{"compound": "methylated amorphous SiO₂ with 2.8 Si-CH₃/nm² and 1.4 OH/nm² (model of SiOCH)", "system": "methoxo(methyl)bis(methylcyclopentadienyl)hafnium adsorbed, surface cell area 1.45 nm², p = 10 Pa", "method": "transition-state theory on ωB97M-V//r2SCAN+rVV10", "remark": "not checked against measurements; one patch of a glass that a learned potential made; the slab may have a lower form", "log10 of the equilibrium fractional coverage by the intact molecule, ignoring reactions (250 °C)": -6.2}
{"compound": "amorphous Si₃N₄ with 4.3×10¹⁴ cm⁻² NH₂ and 4.3×10¹⁴ cm⁻² NH", "system": "MoO2Cl2 adsorbed on a full inhibitor layer of butyltrihydroxysilane (bound by Si(nBu)(OH)3 + NH2* → SiC4H11O3* + NH3; 3.4 per nm²), surface cell area 1.16 nm², p = 10 Pa", "method": "transition-state theory on optB88-vdW//r2SCAN+rVV10", "remark": "not checked against measurements; one patch of a glass that a learned potential made; the slab has a lower form; with estimated vibrations", "log10 of the equilibrium fractional coverage by the intact molecule, ignoring reactions (400 °C)": -9.5}
{"compound": "bare W(110) slab", "system": "tetrakis(tert-butoxo)hafnium adsorbed on a full inhibitor layer of butanal (bound by butanal → C4H7O* + ½ H2; 4.0 per nm²), surface cell area 1.48 nm², p = 10 Pa", "method": "transition-state theory on r2SCAN+rVV10", "remark": "not checked against measurements; with estimated vibrations", "log10 of the equilibrium fractional coverage by the intact molecule, ignoring reactions (250 °C)": -10.3}
{"compound": "bare Ru(0001) slab", "system": "MoOF4 adsorbed, surface cell area 1.01 nm², p = 10 Pa", "method": "transition-state theory on r2SCAN+rVV10", "remark": "the adsorbed molecule has a nearly broken bond", "log10 of the equilibrium fractional coverage by the intact molecule, ignoring reactions (250 °C)": 0.0}
{"compound": "a-Al₂O₃ (7.2 OH/nm²)", "system": "tetrakis(dimethylamido)hafnium adsorbed on a full inhibitor layer of bis(dimethylamino)dimethylsilane (bound by SiMe2(NMe2)2 + H* → SiC4H12N* + C2H7N; 1.8 per nm²), surface cell area 1.11 nm², p = 10 Pa", "method": "transition-state theory on optB88-vdW//r2SCAN+rVV10", "remark": "not checked against measurements; one patch of a glass that a learned potential made; the slab has a lower form; with estimated vibrations", "log10 of the equilibrium fractional coverage by the intact molecule, ignoring reactions (250 °C)": -7.8}
{"compound": "clean (100) surface of TiN", "system": "tricarbonyl(2,3-dimethylbutadiene)ruthenium adsorbed on a full inhibitor layer of pyridine (bound by pyridine → C5H4N* + ½ H2; 4.5 per nm²), surface cell area 1.78 nm², p = 10 Pa", "method": "transition-state theory on r2SCAN+rVV10", "remark": "not checked against measurements; its electronic state is in doubt; with estimated vibrations", "log10 of the equilibrium fractional coverage by the intact molecule, ignoring reactions (250 °C)": -10.3}